vdW-DF2 gives cubic technetium mononitride (TcN) (space group No. 221) a DOS near EF (about ±0.2 eV) of 0.745 states/eV per atom and a relative energy E_rel vs. the NiAs-type polymorph of -174.4 meV atom⁻¹.